Calculated properties

We ran PBE+rVV10L on trigonal Mo2 Re2 S7 Se1 in P3m1 and found that its calculated band-gap energy is 0.00 eV.